* ordered MoS₀.₂₅Se₁.₇₅ [P3m1, trigonal], Mo-site W (site 2 of 4), 1 in every 12 substituted: LDA (remark: doubtful: it includes the strain energy of another functional's geometry) substitution energy E_sub 0.48 eV